Crystal & Case & Method & Remark & Result \\
\hline
undercoordinated Si site (one dangling bond, three bonds to Si) occupied by N instead of Si near the interface between a film of SiO$_{2}$ and its Si(001) substrate & 0.8 Å into the Si from interface 2 & HISS & one site in one model; the same calculation in HSE06 missed its lab check & 0/-1 CTL with respect to the VBM of Si 1.40 eV \\
an O vacancy near the interface of HfO2/SiO2 on Si(001) (model 2) & 1.1 Å into the amorphous HfO2 from interface 3, the second interface of SiO2 with HfO2, at a site bonded to 2 Hf + 1 Si & HSE06 & one site in one model; includes a wider rearrangement of the stack; not converged with the cell's size; a lower structure may be missing; this method missed its lab check & +2/0 CTL with respect to the VBM of Si 0.71 eV; distance of the (+2/0) trap level below E$_{C}$ of Si 0.42 eV; +2/0 trap level above the valence band edge of amorphous HfO$_{2}$ 3.53 eV; CTL (+2/0) depth below the a-HfO$_{2}$ CBM 2.02 eV; +2/0 trap level above the valence band edge of amorphous SiO$_{2}$ 4.29 eV; CTL (+2/0) depth below the a-SiO$_{2}$ CBM 3.18 eV \\
(V_O + 2H) defect near the interface of Si$_{4}$O$_{5}$N$_{2}$ with the Si(001) substrate & 1.5 Å into the amorphous Si4O5N2 from interface 1 & HSE06 & one site in one model; a metastable level; the passivant doesn't stay bonded at the defect; its depth differs with its charge; this method missed its lab check & +2/+1 CTL with respect to the VBM of Si 0.90 eV \\
N on Si's site near the interface of HfO2 on Si(001) & 1.8 Å into the Si from interface 1, the upper (001) face of Si against HfO2 & HSE06 & one site in one model; a metastable level; includes a wider rearrangement of the stack; this method missed its lab check & +1/0 CTL with respect to the VBM of Si 0.18 eV \\